Relaxed structures from a DFT study of an O vacancy near the interface of amorphous La2O3 on amorphous HfO2

They can include metastable forms and reference structures, such as a clean host or a free molecule. Learned potentials proposed many of the starting structures, and made any amorphous part.

A periodic cell (Hf80La72O267, charge +1, net moment 1 μB), relaxed in HSE06:
419
Lattice="11 11 0 -11 11 0 0 0 24.8596" pbc="T T T"
La -9.024 9.156 0.109
La 1.984 9.2 0.109
La 1.193 4.69 0.291
O 4.437 6.16 0.31
Hf -1.319 7.147 0.345
La 1.206 15.674 0.311
O 4.445 17.16 0.303
O -2.723 13.17 0.368
O 8.312 13.189 0.372
Hf -1.331 18.106 0.356
O 0.587 7.42 0.866
La -3.415 10.548 0.88
La 7.618 10.522 0.926
O -10.256 10.836 0.88
O 0.72 10.861 0.885
O 0.59 18.362 0.867
La -6.608 12.939 1.09
La 4.418 12.938 1.13
O -2.155 8.538 1.441
O 0.331 3.024 1.489
La -3.372 4.372 1.464
O 0.319 14.019 1.501
La -3.404 15.347 1.491
O -2.12 19.504 1.475
O -5.089 8.595 1.562
O 5.926 8.585 1.583
O -1.462 5.643 1.702
O -1.485 16.613 1.722
O -8.106 8.546 2.057
O 2.898 8.591 2.061
O -4.972 11.601 2.253
O 6.053 11.589 2.285
O -7.187 14.759 2.391
O 3.767 14.776 2.388
La 4.041 16.971 2.829
La 4.047 5.958 2.853
O -4.609 5.724 3.04
La -10.212 11.774 2.98
La 0.791 11.792 2.984
O -7.728 11.81 3.141
O -4.61 16.71 3.064
La -6.429 9.773 3.205
La 4.585 9.768 3.234
O 3.289 11.83 3.163
La 0.822 7.961 3.323
La 0.788 18.948 3.308
La -3.285 7.716 3.412
O 9.521 11.177 3.44
La -3.285 18.685 3.441
O -2.825 3.501 3.539
O -1.463 11.2 3.463
O -2.837 14.473 3.557
La -0.344 4.27 3.673
O 1.6 5.861 3.705
La -0.373 15.262 3.692
O 1.593 16.875 3.746
La -3.418 12.238 4.01
La 7.606 12.276 4.001
O 1.022 2.579 4.517
O -1.249 7.86 4.455
O 6.594 9.346 4.523
O -4.406 9.389 4.489
O -9.898 9.985 4.466
O 1.118 10.007 4.471
O 1.004 13.585 4.544
La -7.494 13.74 4.537
La 3.48 13.765 4.548
O -1.247 18.835 4.494
O 4.281 4.93 5.04
O 3.873 8.202 5.009
O -7.131 8.254 5.02
O 4.286 15.955 5.015
La -4.406 4.548 5.232
O -5.195 13.259 5.283
O 5.795 13.292 5.261
La -4.405 15.517 5.278
La -1.104 10.079 5.667
La 9.882 10.06 5.67
O -0.913 4.378 5.85
O -3.674 6.674 5.797
O -3.667 17.647 5.83
O -0.923 15.372 5.866
La -8.319 10.458 6.207
La 2.666 10.469 6.217
O -2.555 11.868 6.189
O 8.436 11.852 6.171
La 2.615 6.397 6.335
La 2.614 17.401 6.311
O 0.68 7.613 6.532
La 5.683 8.231 6.538
La -5.309 8.274 6.514
La -1.393 6.558 6.608
O 0.681 18.585 6.598
O -8.142 12.929 6.735
La -1.397 17.543 6.66
O 2.845 12.942 6.757
La 0.541 2.634 6.884
La 0.505 13.642 6.914
O -5.888 10.496 7.132
O 5.078 10.454 7.12
O -10.409 10.871 7.136
O 0.593 10.869 7.16
La 6.553 12.231 7.383
La -4.407 12.257 7.428
O 1.696 4.537 7.638
O -1.85 8.819 7.639
O 1.705 15.534 7.647
O -1.843 19.798 7.681
O 3.028 8.749 7.826
O -7.928 8.778 7.837
O 4.311 5.866 7.898
O -4.557 14.572 7.929
O 4.312 16.86 7.87
O 6.465 14.522 7.978
La 3.942 14.516 8.248
La -7.092 14.517 8.253
La 0.636 8.863 8.511
La 0.666 19.911 8.523
O -1.43 5.975 8.915
O -1.42 16.788 8.94
O -5.106 8.153 9.077
O 5.921 8.151 9.121
O 0.496 2.391 9.294
La -6.613 10.049 9.37
La 4.32 9.972 9.36
O 0.316 13.424 9.357
O 7.412 11.296 9.504
O 4.413 12.359 9.547
La -3.282 4.766 9.568
La -2.95 8.915 9.647
O -3.602 11.208 9.593
O -6.487 12.431 9.571
La -3.374 15.773 9.585
La 8.039 9.049 9.668
La 0.652 16.001 9.843
La 0.571 4.93 9.882
La 4.013 17.726 9.915
La 3.96 6.63 9.984
O 1.69 7.086 9.978
O 2.054 10.348 10.01
O -8.88 10.373 10.017
O 1.725 18.128 9.979
La 9.717 12.035 10.189
O 2.876 4.088 10.34
La -1.358 11.941 10.29
O 2.85 14.968 10.311
O -0.782 9.597 10.401
O -0.742 20.666 10.365
O -1.858 3.363 10.543
La 2.083 12.482 10.603
O -2.471 14.014 10.629
La -8.864 12.484 10.681
O 5.839 15.053 11.116
O -5.191 15.149 11.17
La 6.077 12.746 11.294
La -4.79 12.841 11.306
O -7.076 8.62 11.549
O 3.9 8.596 11.536
La 1.312 8.803 11.724
La 1.333 19.869 11.739
O -3.111 5.79 11.808
O -2.979 16.68 11.938
O 8.33 12.173 12.112
O 0.069 1.39 12.186
O -3.48 9.308 12.207
O 7.639 9.496 12.299
O -0.015 12.471 12.258
O 3.773 12.633 12.325
O 0.904 15.673 12.339
O 4.402 16.916 12.262
O -0.209 18.162 12.344
O 0.942 4.656 12.399
O 4.418 5.944 12.352
O -0.212 7.083 12.357
O -2.608 12.042 12.443
O -7.197 12.681 12.369
La 3.17 3.96 12.726
La 3.132 14.933 12.668
Hf -4.694 5.096 12.806
La -1.447 3.266 12.868
La -1.566 14.297 12.881
Hf -4.663 16.141 12.878
La -2.322 7.531 13.091
La -2.322 18.645 13.111
O 1.883 10.617 13.235
O -9.026 10.696 13.231
Hf -6.764 7.706 13.293
Hf 4.243 7.758 13.318
O -3.884 14.238 13.372
O 7.164 14.295 13.35
O 2.247 7.459 13.533
O 2.247 18.458 13.532
Hf -3.237 10.652 13.602
Hf 7.98 10.96 13.588
O -5.079 11.696 13.606
O 6.009 11.782 13.557
O -4.789 7.122 13.663
O 6.249 7.191 13.655
Hf 0.765 6.148 13.798
Hf 0.741 17.166 13.752
Hf -7.21 11.388 13.98
Hf 3.655 11.449 13.993
Hf 0.334 0.579 14.08
O 9.822 9.893 14.101
O -1.259 10.011 14.08
Hf 0.316 11.571 14.053
O -6.606 9.45 14.401
O 4.32 9.522 14.398
O 1.787 13.044 14.388
O -1.466 1.53 14.531
O -5.788 15.367 14.495
O 5.16 15.355 14.458
O 1.31 2.233 14.627
O -0.427 4.585 14.714
O -0.422 15.619 14.65
O 2.307 15.906 14.791
O 2.382 4.998 14.863
O -3.084 5.851 14.885
O -3.108 16.825 14.899
O -0.66 7.292 15.013
Hf -4.744 13.361 14.988
Hf 6.281 13.419 14.959
O -0.662 18.272 15.027
O 4.28 12.925 15.141
O -6.843 12.997 15.069
O -0.688 13.103 15.079
O -3.368 8.947 15.372
O -6.592 7.056 15.451
O 4.459 7.1 15.451
O 7.654 8.928 15.462
O -3.335 11.72 15.55
Hf 1.057 14.418 15.625
Hf -4.507 7.078 15.729
Hf 6.538 7.112 15.748
O 7.458 11.712 15.66
Hf 1.101 3.677 15.937
O -8.247 10.861 15.922
Hf -1.25 8.985 16.049
O 2.723 10.878 15.959
O -3 3.237 16.07
Hf 4.097 4.864 16.117
O -0.009 10.82 16.102
O -2.978 14.19 16.091
Hf 4.03 15.809 16.099
Hf -1.264 19.987 16.061
Hf -1.556 5.548 16.166
Hf -1.518 16.561 16.151
O -0.016 21.974 16.154
Hf -7.076 9.085 16.383
Hf 3.949 9.13 16.406
O -5.794 11.121 16.463
O 5.121 10.976 16.595
Hf 9.238 12.451 16.648
Hf -1.75 12.433 16.772
O 2.77 14.355 16.752
O 2.874 3.418 16.869
O 0.431 5.664 16.877
O -5.582 14.033 16.865
O 5.384 14.068 16.914
O 0.412 16.591 16.904
Hf -4.178 10.228 17.021
O -2.237 7.266 17.088
Hf 6.837 10.214 17.065
O -2.233 18.239 17.096
O -0.321 2.875 17.159
O -5.099 5.577 17.174
O 2.236 8.386 17.207
O 5.746 8.423 17.232
O -5.254 8.458 17.162
Hf -7.239 12.527 17.169
Hf 3.765 12.512 17.184
O -5.077 16.566 17.195
O 2.232 19.355 17.173
O -2.197 10.404 17.425
O 8.834 10.451 17.442
O 3.352 6.04 17.62
Hf -9.548 10.338 17.554
Hf 1.432 10.333 17.568
O 3.334 16.979 17.622
O -0.146 19.966 17.748
O -0.153 8.947 17.785
Hf -3.914 14.696 17.835
Hf 7.096 14.666 17.855
O -2.266 4.918 18.005
O -9.153 12.355 18.05
O 1.792 12.397 17.972
O -2.224 15.88 17.995
O -7.476 10.307 18.239
O -3.197 12.799 18.231
O 7.909 12.823 18.217
Hf 1.447 6.594 18.308
O 3.44 10.339 18.315
Hf 1.43 17.525 18.295
O -0.86 12.135 18.756
O 1.424 4.512 19.011
Hf -6.178 6.226 18.955
Hf 4.833 6.267 18.961
O -4.739 10.267 18.968
O 6.254 10.29 19.018
O 1.454 15.486 19.045
O -6.373 12.685 19.138
O -0.871 1.038 19.177
Hf 0.573 2.628 19.165
Hf -2.099 6.537 19.187
O 4.597 12.683 19.172
Hf 0.677 13.624 19.207
Hf -2.109 17.518 19.181
O -2.506 8.523 19.293
O 8.49 8.501 19.265
Hf 9.87 10.001 19.347
Hf -1.159 10.054 19.299
O -4.156 6.519 19.588
O -0.133 6.933 19.65
O -10.042 10.284 19.574
O 0.872 10.445 19.607
O -4.147 17.524 19.609
O -0.139 17.927 19.646
O 4.453 4.565 19.825
O -3.968 14.482 19.847
Hf -6.507 10.791 19.93
O 7.031 14.415 19.862
O 4.464 15.548 19.855
Hf 4.474 10.782 19.965
O 2.726 6.641 20.076
O -6.225 7.917 20.082
O 4.794 7.926 20.113
O 2.737 17.61 20.089
Hf -4.329 8.587 20.153
Hf 6.695 8.616 20.183
O -1.058 3.304 20.308
Hf -2.592 12.912 20.342
O -1 14.22 20.316
Hf 8.451 12.848 20.358
O 1.728 2.617 20.836
Hf 2.436 4.682 20.822
O 8.49 10.737 20.814
O -2.399 10.871 20.768
Hf 5.279 13.835 20.805
Hf -5.739 13.863 20.778
O 1.771 13.574 20.853
Hf 2.463 15.678 20.866
O 3.133 9.635 21.133
O -0.656 9.108 21.229
O -7.804 9.653 21.173
O -1.934 5.866 21.288
O -1.925 16.833 21.292
O -0.632 20.108 21.261
O 5.728 9.931 21.434
O -5.211 9.976 21.388
O 0.654 5.21 21.516
Hf -9.743 9.936 21.479
Hf 1.218 9.951 21.484
O 0.657 16.191 21.511
O -6.853 12.063 21.643
O -4.27 12.717 21.606
O 4.138 12.038 21.691
O 6.722 12.675 21.651
O -3.438 7.946 21.81
O 7.591 7.933 21.827
Hf -0.176 7.023 21.936
Hf -7.377 7.632 21.853
Hf 3.618 7.655 21.859
Hf -0.169 18.009 21.936
O -7.261 14.508 22.021
O 3.749 14.488 22.051
Hf -0.883 4.037 22.267
Hf -0.88 15.037 22.291
O -4.872 15.24 22.317
O 6.134 15.232 22.326
O -1.896 2.192 22.414
O 1.538 8.123 22.432
O -1.921 13.224 22.419
O 1.56 19.105 22.417
Hf -3.629 5.94 22.518
Hf -2.408 9.574 22.51
Hf -3.629 16.941 22.526
O 3.007 5.847 22.582
Hf 8.601 9.556 22.556
O 3.006 16.831 22.605
O -5.609 6.675 22.695
O 5.396 6.684 22.713
O -9.893 11.44 22.677
O 1.12 11.422 22.727
Hf -8.506 13.015 22.808
Hf 2.519 12.99 22.858
Hf -6.002 10.703 23.11
Hf 5.032 10.71 23.154
O 0.649 3.125 23.365
O -2.587 4.392 23.424
O -1.294 8.097 23.364
O 0.659 14.111 23.371
O -2.594 15.402 23.449
O -1.263 19.066 23.382
Hf -3.737 13.578 23.498
Hf 7.283 13.563 23.507
Hf 4.516 4.773 23.625
O -6.884 8.81 23.646
Hf 4.531 15.756 23.641
O -0.386 5.759 23.662
O 4.119 8.823 23.659
O -0.372 16.728 23.664
O -4.306 9.439 23.826
O 6.715 9.433 23.852
O -1.925 10.743 23.942
O 9.096 10.725 23.993
O -7.619 11.584 24.113
O 3.403 11.579 24.168
O -4.937 11.986 24.17
O 6.092 11.984 24.226
O 3.079 3.395 24.371
O 3.094 14.38 24.397
O -3.568 6.623 24.456
O -3.565 17.629 24.47
La -0.503 1.429 24.577
Hf -5.302 7.746 24.649
La -0.523 12.434 24.584
Hf 5.695 7.741 24.665
O -5.135 14.63 24.781
O 5.881 14.627 24.793

A periodic cell (Hf80La72O267), relaxed in HSE06:
419
Lattice="11 11 0 -11 11 0 0 0 24.8596" pbc="T T T"
La -9.026 9.158 0.1
La 1.981 9.188 0.11
La 1.195 4.688 0.291
O 4.444 6.153 0.312
Hf -1.327 7.134 0.347
La 1.204 15.679 0.282
O 4.439 17.157 0.301
O -2.713 13.167 0.363
O 8.301 13.185 0.371
Hf -1.335 18.11 0.35
O 0.582 7.409 0.869
La -3.41 10.543 0.879
La 7.603 10.526 0.916
O -10.26 10.836 0.88
O 0.721 10.855 0.881
O 0.587 18.365 0.865
La -6.6 12.934 1.089
La 4.402 12.936 1.107
O -2.154 8.529 1.445
O 0.328 3.022 1.493
La -3.385 4.361 1.464
O 0.321 14.025 1.49
La -3.403 15.343 1.49
O -2.127 19.51 1.471
O -5.09 8.587 1.564
O 5.922 8.577 1.584
O -1.477 5.635 1.709
O -1.498 16.625 1.73
O -8.11 8.551 2.054
O 2.894 8.581 2.063
O -4.967 11.595 2.257
O 6.039 11.589 2.279
O -7.172 14.754 2.396
O 3.774 14.766 2.387
La 4.037 16.962 2.826
La 4.05 5.957 2.854
O -4.615 5.718 3.043
La -10.209 11.77 2.981
La 0.786 11.786 2.981
O -7.726 11.806 3.145
O -4.607 16.708 3.066
La -6.428 9.768 3.205
La 4.582 9.763 3.23
O 3.279 11.82 3.164
La 0.817 7.949 3.325
La 0.788 18.947 3.302
La -3.288 7.707 3.412
La -3.281 18.682 3.435
O -2.837 3.488 3.541
O -1.466 11.193 3.465
O 9.527 11.182 3.454
O -2.837 14.467 3.555
La -0.351 4.259 3.672
O 1.595 5.848 3.688
La -0.366 15.262 3.68
O 1.594 16.875 3.74
La -3.42 12.235 4.013
La 7.596 12.26 4.006
O 1.022 2.574 4.52
O -1.251 7.852 4.458
O -4.404 9.383 4.492
O 6.6 9.352 4.516
O -9.896 9.98 4.467
O 1.114 10 4.471
O 1.006 13.581 4.539
La -7.495 13.738 4.538
La 3.483 13.756 4.545
O -1.246 18.836 4.495
O 4.281 4.929 5.043
O 3.885 8.189 5
O -7.128 8.252 5.023
O 4.281 15.949 5.017
La -4.41 4.54 5.233
O -5.196 13.256 5.282
O 5.794 13.285 5.267
La -4.407 15.515 5.281
La -1.108 10.072 5.669
La 9.884 10.057 5.675
O -3.676 6.666 5.798
O -3.665 17.646 5.83
O -0.918 4.368 5.851
O -0.915 15.376 5.857
La -8.317 10.453 6.208
La 2.662 10.474 6.215
O 8.429 11.843 6.176
O -2.558 11.862 6.192
La 2.617 17.4 6.321
La 2.626 6.396 6.351
O 0.679 7.597 6.534
La 5.691 8.237 6.532
La -5.307 8.271 6.52
La -1.395 6.547 6.613
O 0.682 18.583 6.605
O -8.141 12.921 6.735
La -1.393 17.54 6.663
O 2.845 12.943 6.76
La 0.543 2.627 6.89
La 0.507 13.655 6.914
O -5.887 10.489 7.135
O 5.079 10.456 7.119
O -10.409 10.867 7.14
O 0.591 10.86 7.161
La 6.554 12.231 7.397
La -4.41 12.251 7.434
O 1.7 4.526 7.638
O -1.852 8.808 7.64
O 1.709 15.535 7.652
O -1.841 19.793 7.687
O 3.026 8.748 7.809
O -7.931 8.78 7.837
O 4.314 5.854 7.908
O -4.56 14.568 7.921
O 4.312 16.858 7.879
O 6.463 14.524 7.983
La -7.094 14.503 8.263
La 3.94 14.516 8.258
La 0.636 8.854 8.509
La 0.668 19.91 8.533
O -1.426 5.964 8.919
O -1.409 16.77 8.936
O -5.108 8.147 9.083
O 5.923 8.15 9.112
O 0.5 2.384 9.301
O 0.32 13.426 9.348
La -6.615 10.042 9.379
La 4.318 9.964 9.359
O 7.42 11.293 9.51
La -3.28 4.761 9.585
O -3.601 11.191 9.586
O -6.48 12.422 9.569
O 4.424 12.352 9.555
La -3.372 15.767 9.585
La -2.95 8.906 9.657
La 8.037 9.046 9.679
La 0.578 4.92 9.892
La 0.655 16.003 9.869
La 4.022 17.714 9.936
La 3.979 6.613 9.999
O 1.706 7.07 9.968
O 2.058 10.339 10.002
O -8.88 10.363 10.029
O 1.734 18.121 9.982
La 9.717 12.029 10.206
O 2.883 4.087 10.346
La -1.352 11.934 10.269
O 2.852 14.975 10.324
O -0.782 9.583 10.394
O -0.741 20.652 10.377
O -1.852 3.36 10.557
La 2.084 12.477 10.606
O -2.483 13.992 10.611
La -8.871 12.47 10.705
O 5.842 15.051 11.13
O -5.182 15.145 11.175
La 6.075 12.743 11.318
La -4.774 12.842 11.308
O 3.916 8.582 11.534
O -7.082 8.604 11.56
La 1.327 8.779 11.714
O -3.123 5.802 11.808
La 1.341 19.842 11.757
O -2.986 16.701 11.899
O 8.333 12.17 12.123
O 0.069 1.389 12.196
O -3.483 9.311 12.221
O 0.024 12.446 12.205
O 7.651 9.497 12.297
O 3.754 12.632 12.342
O 4.403 16.912 12.28
O -0.182 18.119 12.344
O 0.952 4.649 12.404
O 4.438 5.941 12.361
O -0.21 7.074 12.357
O -2.583 12.025 12.434
O -7.192 12.688 12.364
O 0.898 15.64 12.374
La 3.187 3.962 12.736
La 3.129 14.935 12.696
Hf -4.693 5.098 12.827
La -1.445 3.257 12.884
La -1.535 14.275 12.878
Hf -4.639 16.148 12.889
La -2.321 7.534 13.098
La -2.3 18.631 13.093
O 1.876 10.568 13.224
O -9.021 10.703 13.221
Hf -6.762 7.702 13.318
Hf 4.262 7.758 13.329
O -3.862 14.239 13.369
O 7.16 14.294 13.361
O 2.262 7.439 13.525
Hf -3.239 10.661 13.615
Hf 7.985 10.948 13.6
O -5.07 11.706 13.593
O 6.022 11.782 13.563
O 2.248 18.442 13.559
O -4.787 7.123 13.678
O 6.266 7.197 13.659
Hf 0.77 6.142 13.802
Hf 0.737 17.148 13.807
Hf -7.204 11.399 13.977
Hf 3.606 11.443 14.013
Hf 0.279 11.521 14.011
Hf 0.344 0.572 14.096
O 9.838 9.882 14.112
O -1.254 9.975 14.077
O -6.6 9.468 14.388
O 4.312 9.521 14.404
O 1.777 12.93 14.43
O -1.459 1.521 14.535
O -5.774 15.372 14.498
O 5.147 15.358 14.473
O 1.317 2.234 14.633
O -0.418 4.579 14.72
O -0.405 15.574 14.686
O 2.296 15.891 14.834
O 2.389 5.001 14.87
O -3.085 5.847 14.881
O -0.76 13.047 14.931
O -3.099 16.805 14.857
O -0.66 7.283 15.016
Hf -4.724 13.369 14.987
Hf 6.275 13.407 14.964
O -0.692 18.25 14.992
O 4.275 12.922 15.144
O -6.826 13.007 15.06
O 7.658 8.938 15.448
O -3.364 8.976 15.374
O -6.578 7.103 15.47
O 4.484 7.091 15.46
O -3.328 11.771 15.546
Hf 1.007 14.318 15.638
O 7.465 11.712 15.668
Hf -4.501 7.084 15.751
Hf 6.593 7.101 15.761
Hf 1.114 3.677 15.947
O -8.239 10.881 15.912
O 2.741 10.855 15.983
O -3.001 3.234 16.07
Hf 4.113 4.878 16.117
Hf -1.252 8.987 16.053
O 0.005 10.842 16.108
O -2.925 14.288 16.101
Hf 3.993 15.775 16.119
Hf -1.271 19.923 16.052
Hf -1.555 5.545 16.162
Hf -1.569 16.408 16.185
O -0.004 21.987 16.163
Hf -7.041 9.112 16.382
Hf 3.971 9.108 16.416
O -5.787 11.121 16.453
O 5.136 10.969 16.6
Hf 9.248 12.44 16.65
Hf -1.651 12.488 16.781
O 2.745 14.311 16.772
O 2.895 3.423 16.868
O 0.432 5.662 16.883
O -5.558 14.013 16.861
O 5.377 14.063 16.923
O 0.307 16.773 16.94
Hf -4.143 10.275 17.026
O -2.259 7.261 17.075
Hf 6.85 10.21 17.074
O -2.322 18.176 17.051
O -0.317 2.875 17.161
O -5.104 5.578 17.177
O 2.245 8.36 17.194
O 5.771 8.412 17.243
O -5.22 8.488 17.172
Hf -7.228 12.529 17.166
Hf 3.773 12.495 17.197
O -5.07 16.555 17.209
O 2.261 19.39 17.171
O -2.164 10.41 17.425
O 8.85 10.445 17.436
Hf -9.542 10.339 17.54
O 3.36 6.037 17.633
Hf 1.451 10.308 17.569
O 3.32 16.986 17.613
O -0.143 19.935 17.733
O -0.143 8.919 17.767
Hf -3.909 14.674 17.859
Hf 7.095 14.666 17.851
O -2.264 4.915 18.002
O -9.147 12.362 18.048
O 1.851 12.329 18.059
O -2.255 15.871 18.073
O -7.464 10.338 18.233
O -3.16 12.793 18.21
O 7.915 12.821 18.218
Hf 1.448 6.6 18.307
O 3.47 10.268 18.323
Hf 1.411 17.58 18.296
O -0.846 12.101 18.826
Hf -6.187 6.234 18.946
O 1.43 4.507 19.012
Hf 4.848 6.261 18.966
O -4.724 10.292 18.972
O 6.263 10.291 19.024
O 1.438 15.548 19.019
O -6.363 12.692 19.142
Hf 0.643 13.659 19.089
O -0.864 1.033 19.177
Hf 0.577 2.624 19.164
Hf -2.105 6.529 19.189
O 8.479 8.509 19.231
O 4.618 12.664 19.167
Hf -2.101 17.528 19.18
O -2.501 8.513 19.281
Hf -1.144 10.033 19.299
Hf 9.872 9.996 19.335
O -4.157 6.519 19.59
O -10.041 10.268 19.558
O 0.893 10.352 19.599
O -4.139 17.522 19.639
O -0.136 6.928 19.653
O -0.144 17.972 19.686
O 4.465 4.564 19.836
O 4.463 15.545 19.832
Hf -6.499 10.796 19.93
O -3.959 14.449 19.866
O 7.034 14.416 19.858
Hf 4.479 10.769 19.964
O 2.723 6.641 20.088
O -6.217 7.934 20.066
O 4.796 7.927 20.114
Hf -4.323 8.596 20.142
O 2.754 17.63 20.096
Hf 6.698 8.616 20.183
O -1.058 3.3 20.309
Hf -2.566 12.89 20.337
O -1.001 14.227 20.302
Hf 8.449 12.846 20.351
O 1.728 2.611 20.84
Hf 2.439 4.677 20.822
O 8.487 10.736 20.801
O -2.405 10.84 20.771
O 1.765 13.625 20.814
Hf 5.276 13.834 20.791
Hf -5.731 13.852 20.79
Hf 2.446 15.674 20.835
O -0.657 9.096 21.245
O 3.147 9.636 21.171
O -7.803 9.656 21.166
O -1.933 5.858 21.289
O -1.924 16.835 21.288
O -0.637 20.129 21.266
O 5.736 9.932 21.438
O -5.211 9.971 21.391
O 0.656 5.202 21.519
Hf -9.742 9.939 21.47
Hf 1.221 9.938 21.489
O 0.657 16.208 21.515
O -6.851 12.061 21.647
O -4.264 12.699 21.618
O 6.723 12.68 21.646
O 4.135 12.043 21.677
Hf -7.379 7.629 21.838
O -3.438 7.942 21.802
O 7.604 7.937 21.825
Hf -0.177 7.016 21.937
Hf 3.619 7.646 21.861
Hf -0.173 18.019 21.935
O -7.262 14.503 22.026
O 3.755 14.498 22.034
Hf -0.885 4.03 22.267
Hf -0.879 15.034 22.262
O -4.875 15.234 22.317
O 6.137 15.235 22.319
O -1.897 2.189 22.416
O 1.538 8.114 22.442
O -1.909 13.211 22.412
O 1.559 19.114 22.415
Hf -3.631 5.94 22.515
Hf -2.409 9.566 22.511
Hf -3.628 16.936 22.511
O 3.008 5.84 22.591
Hf 8.601 9.566 22.55
O 3.003 16.833 22.602
O -5.61 6.677 22.691
O 5.398 6.682 22.71
O -9.891 11.436 22.679
O 1.105 11.438 22.696
Hf -8.506 13.012 22.811
Hf 2.502 13.007 22.81
Hf -5.996 10.7 23.111
Hf 5.011 10.707 23.146
O 0.65 3.12 23.369
O -2.59 4.389 23.424
O -1.303 8.078 23.367
O 0.655 14.117 23.357
O -2.594 15.392 23.425
O -1.258 19.084 23.388
Hf -3.728 13.57 23.492
Hf 7.275 13.563 23.499
Hf 4.518 4.767 23.627
Hf 4.524 15.759 23.623
O -0.384 5.747 23.667
O -6.884 8.815 23.65
O 4.118 8.813 23.669
O -0.386 16.732 23.665
O -4.302 9.433 23.828
O 6.709 9.431 23.854
O -1.917 10.732 23.947
O 9.085 10.735 23.992
O -7.616 11.583 24.116
O 3.383 11.58 24.145
O -4.932 11.979 24.18
O 6.078 11.98 24.216
O 3.081 3.393 24.378
O 3.087 14.382 24.377
O -3.574 6.618 24.457
O -3.558 17.623 24.459
La -0.509 1.43 24.578
Hf -5.309 7.742 24.647
La -0.516 12.433 24.568
Hf 5.7 7.737 24.661
O -5.13 14.623 24.78
O 5.873 14.623 24.785
